DFT results

With DFT (r2SCAN), we obtain for Co1 Ni1 Ru1 Si6 (space group Imm2, orthorhombic) a formation energy of -0.38 eV per atom. With LAK, we obtain for SnGe2 (space group P-3m1) a formation energy of 0.05 eV per atom. Calculations on Cu5 Ni3 Pt2 (space group C2/m, monoclinic) with PET-OMat-S (machine-learned potential) yield a formation energy of -0.09 eV per atom. Calculations on Ge1 Mg2 O6 Sn1 (space group R3, rhombohedral) with DFT (PBEsol) (remark: doubtful: it includes the strain energy of another functional's geometry) yield a formation energy of -2.22 eV per atom. With PBE+D3(BJ), we obtain for S2 Ta1 (space group C2/m, monoclinic) a formation energy of -1.15 eV per atom. When S2 Ta1 (phase not stated) is measured, the formation enthalpy is -84.6 kcal/mol (298 K). With DFT (PBEsol), we obtain for F1 Nb4 O5 Tl1 (space group P4/mmm, tetragonal) a formation energy of -2.23 eV per atom. With DFT (PBE), we obtain for In2AlP3 (space group P3m1) a formation energy of -0.37 eV per atom. With revPBE, we obtain for C2 Ge1 Pb2 Sn1 (space group P3m1, trigonal) (remark: doubtful: it includes the strain energy of another functional's geometry) a formation energy of 0.99 eV per atom. Calculations on Na2 Se1 Si1 Zn2 (space group P4mm, tetragonal) with DFT (PBE) (remark: doubtful: it includes the strain energy of another functional's geometry) yield a formation energy of -0.35 eV per atom. With DFT (PBEsol), we obtain for CrMoC2 (space group Pmm2) a formation energy of -0.11 eV per atom. Calculations on Ag1 F2 K1 (space group P3̄m1, trigonal) with DFT-LDA yield a formation energy of -1.97 eV per atom. With DFT (PBE), we obtain for Al6 Mn6 Tm1 (space group Immm, orthorhombic) a formation energy of -0.25 eV per atom.